CdSbS2Br [C2/m] by r2SCAN+D4 -> minimum splitting between the top two valence bands near the VBM 0.16 eV, lowest hole effective mass in any crystal direction 0.78 m_e, mh* along the heaviest direction 6.47 m_e, separation ΔE between the top valence band and the next lower band at the hole band edge 0.46 eV
ZrCl₂ [P6₃/mmc] by r2SCAN+D4 -> minimum splitting between the top two valence bands near the VBM 0.00 eV, lowest hole effective mass in any crystal direction 0.49 m_e, mh* along the heaviest direction 12.2 m_e, separation ΔE between the top valence band and the next lower band at the hole band edge 0.05 eV, electron effective mass averaged in the layer plane 0.81 m_e
BC₂N [Pmm2] by r2SCAN+D4 -> minimum splitting between the top two valence bands near the VBM 1.13 eV, lowest hole effective mass in any crystal direction 0.20 m_e, mh* along the heaviest direction 5.29 m_e, separation ΔE between the top valence band and the next lower band at the hole band edge 1.17 eV
AlOI [Pmmn] by r2SCAN+D4 -> minimum splitting between the top two valence bands near the VBM 0.00 eV, lowest hole effective mass in any crystal direction 0.24 m_e, mh* along the heaviest direction 26.65 m_e, separation ΔE between the top valence band and the next lower band at the hole band edge 0.08 eV, mean in-plane effective mass of holes mh* 0.41 m_e
La2GeI2 [R-3m] by r2SCAN+D4 -> minimum splitting between the top two valence bands near the VBM 0.00 eV, lowest hole effective mass in any crystal direction 0.89 m_e, mh* along the heaviest direction 24.24 m_e, separation ΔE between the top valence band and the next lower band at the hole band edge 0.00 eV, electron effective mass averaged in the layer plane 0.34 m_e
Sr2CrSbO6 [C2/m] by r2SCAN+U -> minimum splitting between the top two valence bands near the VBM 0.19 eV, lowest hole effective mass in any crystal direction 2.21 m_e, mh* along the heaviest direction 4.53 m_e, separation ΔE between the top valence band and the next lower band at the hole band edge 0.30 eV
HfSeS₂ [P2₁/m] by r2SCAN+D4 -> minimum splitting between the top two valence bands near the VBM 0.13 eV, lowest hole effective mass in any crystal direction 0.27 m_e, mh* along the heaviest direction 2.93 m_e, separation ΔE between the top valence band and the next lower band at the hole band edge 0.28 eV, electron effective mass averaged in the layer plane 0.25 m_e
RhOCl [Pmmn] by r2SCAN+D4 -> minimum splitting between the top two valence bands near the VBM 0.55 eV, lowest hole effective mass in any crystal direction 0.15 m_e, mh* along the heaviest direction 2.40 m_e, separation ΔE between the top valence band and the next lower band at the hole band edge 0.78 eV, in-plane electron effective mass anisotropy ratio (max/min) 5.0, lightest in-plane electron effective mass 0.34 m_e
La2NiMnO6 [I4/m] by r2SCAN+U -> minimum splitting between the top two valence bands near the VBM 0.01 eV, lowest hole effective mass in any crystal direction 0.49 m_e, mh* along the heaviest direction 1.32 m_e, separation ΔE between the top valence band and the next lower band at the hole band edge 0.08 eV
LiOH [P4/nmm] by r2SCAN+D4 -> minimum splitting between the top two valence bands near the VBM 0.00 eV, lowest hole effective mass in any crystal direction 3.10 m_e, mh* along the heaviest direction 3.88 m_e, separation ΔE between the top valence band and the next lower band at the hole band edge 0.00 eV, valence-band effective mass ratio of the heaviest to the lightest in-plane direction 1.0, hole effective mass along the lightest in-plane direction 3.10 m_e
MnNiTl₂O₆ [R3] by r2SCAN+U -> minimum splitting between the top two valence bands near the VBM 0.00 eV, lowest hole effective mass in any crystal direction 2.86 m_e, mh* along the heaviest direction 8.32 m_e, separation ΔE between the top valence band and the next lower band at the hole band edge 0.12 eV
Cu₅LiI₆ [P3m1] by r2SCAN+D4 -> minimum splitting between the top two valence bands near the VBM 0.00 eV, lowest hole effective mass in any crystal direction 2.07 m_e, separation ΔE between the top valence band and the next lower band at the hole band edge 0.00 eV, mean in-plane effective mass of holes mh* 2.07 m_e
VNiCs₂Br₆ [Fm3̄m] by r2SCAN+U+rVV10 -> minimum splitting between the top two valence bands near the VBM 0.00 eV, lowest hole effective mass in any crystal direction 3.47 m_e, mh* along the heaviest direction 3.47 m_e, separation ΔE between the top valence band and the next lower band at the hole band edge 0.00 eV
PtI₂ [Pnnm] by r2SCAN+D4 -> minimum splitting between the top two valence bands near the VBM 0.00 eV, lowest hole effective mass in any crystal direction 0.85 m_e, mh* along the heaviest direction 2.52 m_e, separation ΔE between the top valence band and the next lower band at the hole band edge 0.00 eV, limited conduction-band density-of-states mass 4.15 m_e
As4Te5I2 [R-3m] by r2SCAN+D4 -> minimum splitting between the top two valence bands near the VBM 0.10 eV, lowest hole effective mass in any crystal direction 0.41 m_e, mh* along the heaviest direction 8.09 m_e, separation ΔE between the top valence band and the next lower band at the hole band edge 0.26 eV, max(⟨me*⟩, ⟨mh*⟩) 0.60 m_e
3R-Lu₂CCl₂ by r2SCAN+D4 -> minimum splitting between the top two valence bands near the VBM 0.00 eV, lowest hole effective mass in any crystal direction 1.66 m_e, separation ΔE between the top valence band and the next lower band at the hole band edge 0.00 eV, electron effective mass averaged in the layer plane 0.34 m_e
chalcostibite CuSbS₂ by r2SCAN+D4 -> minimum splitting between the top two valence bands near the VBM 0.00 eV, lowest hole effective mass in any crystal direction 2.01 m_e, mh* along the heaviest direction 3.41 m_e, separation ΔE between the top valence band and the next lower band at the hole band edge 0.13 eV, electron effective mass averaged in the layer plane 0.46 m_e
LiI₃ [C2] by r2SCAN+D4 -> minimum splitting between the top two valence bands near the VBM 0.21 eV, lowest hole effective mass in any crystal direction 0.79 m_e, mh* along the heaviest direction 18.97 m_e, separation ΔE between the top valence band and the next lower band at the hole band edge 0.40 eV, limited conduction-band density-of-states mass 0.82 m_e
YBiS2I2 [Pmm2] by r2SCAN+D4 -> minimum splitting between the top two valence bands near the VBM 0.42 eV, lowest hole effective mass in any crystal direction 0.54 m_e, mh* along the heaviest direction 1.93 m_e, separation ΔE between the top valence band and the next lower band at the hole band edge 0.75 eV, electron effective mass averaged in the layer plane 0.20 m_e
BiI3 [C2/m] by r2SCAN+D4 -> minimum splitting between the top two valence bands near the VBM 0.05 eV, lowest hole effective mass in any crystal direction 0.77 m_e, mh* along the heaviest direction 30.6 m_e, separation ΔE between the top valence band and the next lower band at the hole band edge 0.10 eV, limited conduction-band density-of-states mass 1.07 m_e